DFT results

[r2SCAN meta-GGA] Mo (bcc) grain boundary (Σ3, twist, (110) plane) with Ga solute, solute on the most highly compressed Mo site, 0.84 nm² of boundary per solute atom (remark: this method missed its lab check): impurity segregation energy with respect to the substitutional position in bulk Mo (negative = attractive) = 0.11 eV